Task: estimate the HSE result for a (101) film of Mg₄GaSn intermetallic (approximately 11 Å thick, {111} in cubic notation, with lithium replacing the outermost magnesium).
Answer: work function 3.64 eV

Task: estimate the HISS result for RuPdAs (F-43m).
Answer: density of states within about 0.4 eV of the Fermi level 0.323 states/eV per atom

Q: What does MACE-MPA-0 (machine-learned potential) give for a vanadium-for-Nb substitution in niobium tungsten molybdenum sulfide NbWMoS₆ (P3m1, #156) (1 of 4 replaced) (remark: doubtful: it includes the strain energy of another functional's geometry)?
A: The substitution energy is 0.50 eV.

Task: estimate the HSE result for a neutral missing Zn atom (site 4 of 8) in ordered ZnS₀.₃₇₅Se₀.₃₇₅Te₀.₂₅ (P3m1, #156) (48 atoms/cell).
Answer: computed widest gap near the Fermi level 1.070 eV, computed gap between filled and empty levels 0.000 eV and largest spin moment on one atom 0.140 μB

Task: estimate the r²SCAN result for Cd₄FeOSe₄ (I4̄, #82).
Answer: spin polarisation near the Fermi level -96.77 % and largest spin moment on one atom 3.438 μB

Q: What does r²SCAN give for S substituting for B (9-fold site) in Ba2Pd5B4 (C2/m) (1 in 12)?
A: The lattice constant a is 10.33 Å, the lattice constant b is 5.605 Å, the lattice constant c is 7.772 Å, the mean distance from the doped site to its 2 nearest neighbours is 2.182 Å and the change in volume per atom is 1.695 %.

Task: estimate the r2SCAN+SOC result for a (110) slab of Y₃CuZn₂ intermetallic (P4/mmm, #123) (thickness t = 9.8 Å).
Answer: density of states within about 0.2 eV of the Fermi level 0.790 states/eV per atom

Q: What does mBEEF give for the (010) ordered In₀.₅Al₀.₅S surface (Ima2, #46) (thickness t = 18.0 Å)?
A: The computed smallest direct gap is 1.788 eV.

Task: estimate the DFT-LDA result for an As-for-N substitution (site 4 of 8) in yttrium scandium nitride Y₃Sc₅N₈ (Cm, #8) (1 of 16 replaced).
Answer: computed gap between filled and empty levels 0.000 eV

Q: What does r2SCAN+rVV10 give for Pd3Bi2S2 (I213)?
A: The density of states within about 0.4 eV of the Fermi level is 0.255 states/eV per atom.

Q: What does GGA-PBEsol give for the (010) Bi₂Te₂Se surface (P2₁/m, #11) (thickness t = 8.7 Å)?
A: The electron affinity is 4.73 eV.

Task: estimate the HSE result for a F-for-O substitution (site 7 of 8) in calcium lanthanum titanium oxide CaLa₃Ti₄O₁₂ (Pm, #6) (1 of 24 replaced) (remark: doubtful: the cells may differ in a second way, such as a distortion that only some of them made, so their differences needn't come from the stated change).
Answer: substitution energy 1.07 eV

Task: estimate the HISS result for Sc₄CS₃ (Cmmm, #65).
Answer: density of states within about 0.4 eV of the Fermi level 0.234 states/eV per atom, shear modulus (Hill average) 88.56 GPa, Young's modulus (Hill average) 213.4 GPa, Poisson's ratio (Hill average) 0.205, longitudinal speed of sound in a polycrystal 8.072 km/s and transverse speed of sound in a polycrystal 4.916 km/s

Q: What does r2SCANh give for a neutral missing O atom (site 2 of 4) in barium lead titanium oxide BaPbTi₂O₆ (Amm2, #38) (30 atoms/cell)?
A: The computed widest gap near the Fermi level is 1.961 eV and the computed gap between filled and empty levels is 0.952 eV.

Q: What does GGA-PBEsol give for the (112̄0) ordered Zr₀.₅Ti₀.₅NbN₂ surface (P3m1, #156) (thickness t = 7.5 Å)?
A: The surface energy is 2.83 J/m².

Task: estimate the N12 result for a Cd-for-Cu substitution in copper chromium tantalum sulfide Cu₂Cr₃TaS₈ (P2/m, #10) (1 of 4 replaced) (remark: not the ground state).
Answer: density of states within about 0.4 eV of the Fermi level 0.185 states/eV per atom, spin polarisation near the Fermi level -39.81 %, net spin moment of the cell 17 μB and largest spin moment on one atom 2.794 μB

Q: What does GGA-PBEsol give for a neutral K vacancy (4-fold site) in K3NiO2 (P41212) (24-atom cell, from the pure elements)?
A: The formation energy is 0.64 eV.

Q: What does r²SCAN give for a P-for-O substitution (site 2 of 2) in calcium magnesium oxide Ca₂MgO₃ (Immm, #71) (1 of 15 replaced)?
A: The computed widest gap near the Fermi level is 2.514 eV and the computed gap between filled and empty levels is 0.807 eV.

Task: estimate the MVS result for a (110) slab of RuRhAl₂ intermetallic (Fm3̄m, #225) (thickness t = 8.4 Å).
Answer: work function 4.70 eV

Task: estimate the MS1 result for a neutral Nb vacancy (site 1 of 2) in Nb4ZnAlC2 (P-6m2) (32-atom cell, from the pure elements) (remark: doubtful: it includes the strain energy of another functional's geometry).
Answer: formation energy 3.93 eV

Q: What does PET-OMat-S (machine-learned potential) give for high-pressure orthorhombic iron tetraphosphide?
A: The formation energy is -0.39 eV per atom.

Task: estimate the PET-OMat-S (machine-learned potential) result for the dysprosium thallium selenide DyTlSe₂ (R3̄m, #166).
Answer: volume 29.5 Å³ per atom

Q: What does SG4 give for a (010) slab of La₂PtGa intermetallic (P2₁/m, #11) (thickness t = 6.5 Å)?
A: The density of states within about 0.2 eV of the Fermi level is 1.121 states/eV per atom.

Task: estimate the optPBE-vdW result for a (010) slab of SrPdNiAl₅ intermetallic (Imm2, #44) (thickness t = 10.8 Å).
Answer: density of states within about 0.2 eV of the Fermi level 0.530 states/eV per atom